First-principles data

r²SCAN gives the (10-14) surface of YZnGe (P63/mmc) a surface formation energy of 1.2 J m⁻². r2SCAN+rVV10 with HSE06 band edges predicts that Pnma CaSnO3(100) on R-3c LaAlO3(10-14) has a valence band offset ΔE_v (positive if lower in LaAlO3) of -0.693 eV and a conduction band offset ΔE_c (positive if lower in LaAlO3) of -1.73 eV. r2SCAN+rVV10 with HSE06 band edges gives MoS2(0001) [R3m] deposited on BeO(0001)B [P63mc], fit 2 a valence band offset ΔE_v (positive if lower in BeO) of 1.94 eV and a conduction band offset ΔE_c (positive if lower in BeO) of -6.24 eV. r2SCAN+rVV10 gives Ta2AlC(0001) [P63/mmc] on top of BiCuS2(001) [Pnma] (remark: this method failed a lab check: work of separation) a work of separation per unit area of 3.16 J m⁻². r2SCAN+rVV10 predicts that P-4m2 Ga2AsP(100) [zincblende (110)] on Fm-3m PbSe(100), fit 3 has a work of separation per unit area of 0.442 J m⁻², a smallest cross-interface atomic separation of 2.51 Å and an interfacial dipole energy of 0.681 eV. r2SCAN+rVV10 predicts that Ca(111) on SrF2(111) (fluorite structure) (remark: this method failed a lab check: a work of adhesion's change between two substrates) has an interface separation energy of 0.640 J m⁻², a min(W_sep, 2γ_metal) of 0.642 J m⁻² and a Young contact angle θ_Y of 81.9 °. r2SCAN+rVV10 with HSE06 band edges predicts that BaCl2(001) [Pnma] deposited on GaAs(111)A [F-43m], fit 2 has a valence band offset ΔE_v (positive if lower in GaAs) of -3.40 eV and a conduction band offset ΔE_c (positive if lower in GaAs) of 1.54 eV. r2SCAN+rVV10 with HSE06 band edges predicts that Ni(111) on SrO-ended SrTiO3(001) (cubic perovskite structure) has an n-type Schottky barrier height of 0.946 eV. r²SCAN gives a film of HfZr on a-HfO2 (remark: a learned potential made the glass; this method failed a lab check: effective work function on HfO₂) an effective work function (EWF) of 3.52 eV. r2SCAN+rVV10 gives SrO(100) [Fm-3m] on top of SrGeO3(100) [C2/c], fit 2 a work of separation per unit area of 0.560 J m⁻², a smallest cross-interface atomic separation of 2.32 Å and an interfacial dipole energy of 0.487 eV. r2SCAN+rVV10 gives Immm Nb3B4(001) on R-3c Cr2O3(01-12) (remark: this method failed a lab check: work of separation) a work of separation per unit area of 2.92 J m⁻². r2SCAN+rVV10 predicts that CuGaS2(101) [I-42d] on top of Si3N4(10-10) [P31c] has a work of separation per unit area of 1.40 J m⁻², a smallest cross-interface atomic separation of 1.89 Å and an interfacial dipole energy of -0.407 eV.